With DFT (r2SCAN), we obtain for a Ga atom (bonded to 4 O; 3.52 Å from the defect) at an O vacancy (charge +2; the missing O was bonded to 2 In and 1 Ga; nearest metals Ga at 2.0 Å, In at 2.0 Å, In at 2.9 Å, In at 3.4 Å and Ga at 3.5 Å) in amorphous multicomponent oxide with In, Ga and Zn cations in a mole ratio of 1:2:1 (remark: not checked against measurements; a learned potential made the glass; includes a lasting rearrangement of the glass; without the cell's charged background, about 0.2 eV higher per unit of positive charge; with the core hole its sign may differ) an initial-state Ga 1s binding energy relative to the average for gallium in the defect-free film of -0.05 eV and a Ga 1s BE shift (initial state only, same atom, defective minus pristine) of -0.09 eV. With DFT (r2SCAN), we obtain for a Ga atom (bonded to 4 O; 3.22 Å from the defect) at an O vacancy (charge 0; the missing O was bonded to 2 In and 1 Ga; nearest metals In at 1.6 Å, Ga at 1.9 Å, In at 2.0 Å, Ga at 3.2 Å and Ga at 3.2 Å) in amorphous multicomponent oxide with In, Ga and Zn cations in a mole ratio of 1:3:2 (remark: not checked against measurements; a learned potential made the glass; with the core hole its sign may differ) an initial-state Ga 1s binding energy relative to the average for gallium in the defect-free film of 0.16 eV and a Ga 1s BE shift (initial state only, same atom, defective minus pristine) of 0.17 eV. With DFT (r2SCAN), we obtain for a Ga atom (bonded to 4 O; 2.70 Å from the defect) at interstitial H (charge -1; as a hydroxyl; nearest metals Zn at 2.5 Å, Zn at 2.5 Å, Ga at 2.7 Å, In at 2.9 Å and Ga at 3.0 Å) in InGaZnO4 (amorphous) (remark: not checked against measurements; a learned potential made the glass; it may ionize in a larger cell; metals trap two of the electrons, and in HSE06 such forms are almost never as stable as charge +1; without the cell's charged background, about 0.2 eV higher per unit of positive charge; with the core hole its sign may differ) an initial-state Ga 1s binding energy relative to the average for gallium in the defect-free film of -0.19 eV and a Ga 1s BE shift (initial state only, same atom, defective minus pristine) of -0.01 eV. Calculations on a Ga atom (bonded to 4 O; 3.74 Å from the defect) at an O vacancy (charge 0; the missing O was bonded to 3 Ga; nearest metals Ga at 1.5 Å, Ga at 1.6 Å, Ga at 2.2 Å, Ga at 3.4 Å and Ga at 3.5 Å) in Ga2O3 (amorphous) with DFT (r2SCAN) (remark: not checked against measurements; a learned potential made the glass; with the core hole its sign may differ) yield an initial-state Ga 1s binding energy relative to the average for gallium in the defect-free film of -0.14 eV and a Ga 1s BE shift (initial state only, same atom, defective minus pristine) of -0.21 eV. Calculations on a Ga atom (bonded to 4 O; 2.86 Å from the defect) at interstitial H (charge -1; as H on metal; nearest metals In at 1.9 Å, In at 1.9 Å, Ga at 2.8 Å, Ga at 2.9 Å and In at 3.2 Å) in amorphous multicomponent oxide with In, Ga and Zn cations in a mole ratio of 4:2:3 with DFT (r2SCAN) (remark: not checked against measurements; a learned potential made the glass; usually not the lowest form at this charge; without the cell's charged background, about 0.2 eV higher per unit of positive charge; with the core hole its sign may differ) yield an initial-state Ga 1s binding energy relative to the average for gallium in the defect-free film of -0.23 eV and a Ga 1s BE shift (initial state only, same atom, defective minus pristine) of -0.31 eV. Calculations on a Ga atom (bonded to 4 O; 3.82 Å from the defect) at interstitial H (charge -1; as a hydroxyl; nearest metals Ga at 2.4 Å, Zn at 2.5 Å, Zn at 2.5 Å, Ga at 2.8 Å and In at 3.0 Å) in amorphous multicomponent oxide with In, Ga and Zn cations in a mole ratio of 1:4:1 with DFT (r2SCAN) (remark: not checked against measurements; a learned potential made the glass; it may ionize in a larger cell; metals trap two of the electrons, and in HSE06 such forms are almost never as stable as charge +1; without the cell's charged background, about 0.2 eV higher per unit of positive charge; with the core hole its sign may differ) yield an initial-state Ga 1s binding energy relative to the average for gallium in the defect-free film of 0.01 eV and a Ga 1s BE shift (initial state only, same atom, defective minus pristine) of 0.03 eV. With DFT (r2SCAN), we obtain for a Ga atom (bonded to 4 O; 3.70 Å from the defect) at an O vacancy (charge 0; the missing O was bonded to 2 In and 2 Ga; nearest metals In at 1.9 Å, Ga at 2.2 Å, In at 2.3 Å, Ga at 2.4 Å and In at 2.9 Å) in amorphous multicomponent oxide with In, Ga and Zn cations in a mole ratio of 3:2:1 (remark: not checked against measurements; a learned potential made the glass; with the core hole its sign may differ) an initial-state Ga 1s binding energy relative to the average for gallium in the defect-free film of 0.17 eV and a Ga 1s BE shift (initial state only, same atom, defective minus pristine) of 0.10 eV. Calculations on a Ga atom (bonded to 4 O; 3.39 Å from the defect) at an O vacancy (charge +2; the missing O was bonded to 1 In, 1 Ga and 1 Zn; nearest metals Zn at 2.3 Å, Ga at 2.7 Å, In at 3.0 Å, In at 3.1 Å and Ga at 3.4 Å) in amorphous multicomponent oxide with In, Ga and Zn cations in a mole ratio of 2:1:2 with DFT (r2SCAN) (remark: not checked against measurements; a learned potential made the glass; without the cell's charged background, about 0.2 eV higher per unit of positive charge; with the core hole its sign may differ) yield an initial-state Ga 1s binding energy relative to the average for gallium in the defect-free film of 0.42 eV and a Ga 1s BE shift (initial state only, same atom, defective minus pristine) of 0.05 eV. With DFT (r2SCAN), we obtain for a Ga atom (bonded to 4 O; 2.57 Å from the defect) at interstitial H (charge +1; as a hydroxyl; nearest metals In at 2.5 Å, Ga at 2.6 Å, In at 2.7 Å, In at 2.7 Å and In at 2.8 Å) in amorphous multicomponent oxide with In, Ga and Zn cations in a mole ratio of 3:1:1 (remark: not checked against measurements; a learned potential made the glass; without the cell's charged background, about 0.2 eV higher per unit of positive charge; with the core hole its sign may differ) an initial-state Ga 1s binding energy relative to the average for gallium in the defect-free film of 0.15 eV and a Ga 1s BE shift (initial state only, same atom, defective minus pristine) of 0.09 eV. Calculations on a Ga atom (neighbours O at 1.87, 1.90, 1.91, 1.98 and 2.05 Å; nearest metal Zn at 2.66 Å) in amorphous multicomponent oxide with In, Ga and Zn cations in a mole ratio of 2:3:1 (quenched, defect-free, sample ID 2) with DFT (r2SCAN) (remark: not checked against measurements; a learned potential made the glass) yield an initial-state Ga 1s binding energy relative to the average for gallium in the defect-free film of 0.26 eV. Calculations on a Ga atom (bonded to 5 O; 3.89 Å from the defect) at an O vacancy (charge +2; the missing O was bonded to 4 In; nearest metals In at 2.1 Å, In at 2.2 Å, In at 2.6 Å, In at 2.9 Å and In at 3.5 Å) in amorphous In-Ga-Zn oxide (In:Ga:Zn = 2:1:1) with DFT (r2SCAN) (remark: not checked against measurements; a learned potential made the glass; without the cell's charged background, about 0.2 eV higher per unit of positive charge; with the core hole its sign may differ) yield an initial-state Ga 1s binding energy relative to the average for gallium in the defect-free film of -0.26 eV and a Ga 1s BE shift (initial state only, same atom, defective minus pristine) of 0.10 eV.